Formula & Case & Method & Remark & Result \\
\hline
amorphous HfO2 with 6.7 OH per nm² & reaction O-H* + AlMe2(OiPr) → O-AlMe(OiPr)* + CH4 (first ligand exchange), 1.19 nm² cell & r²SCAN+rVV10 & this method missed its lab check on barriers; one patch of a glass that a learned potential made & Ea from the adsorbed state 0.73 eV; transition-state energy relative to the separated reactants -1.82 eV; reverse barrier height with respect to the products in their adsorbed state 1.72 eV \\
interstitial O in amorphous In-Ga-O with an In/Ga atomic ratio of 2/1 & at a site where it rests at charge 0 as a peroxide ion, with O bonded to Ga at 2.03 Å, In at 2.17 Å, In at 2.58 Å, and O bonded to Ga at 2.13 Å, In at 2.23 Å & HSE & a learned potential made the glass; not checked against measurements, and a related check on crystals missed; a single hole may be bound too weakly; one site in one model & E_CBM - E(0/-) -0.28 eV; E_CBM - E(-/2-) 1.19 eV; E(0/-) - E_VBM 2.72 eV; E(-/2-) - E_VBM 1.25 eV \\
hydrogen-terminated diamond (111) surface with one H on each surface C & band of the bend of CH bonded to three C (mixed with the motion of the slab's own bonds; 8 modes per cell) at the reacting site before the step C-H* + SiMe3(NMe2) → C-SiMe3* + HNMe2, 0.9 nm² per periodic cell & r²SCAN+rVV10 & - & intensity-weighted average harmonic wavenumber 1256 cm⁻¹; harmonic wavenumber with deuterium substituted for hydrogen 1050 cm⁻¹ \\
gas-phase dissociative electron attachment e⁻ + GeH2(iPr) → GeH(iPr)⁻ + H & - & ωB97M-V//ωB97X-D3(BJ) & not checked against measurements & thermochemical reaction threshold ΔE(0 K) 1.50 eV \\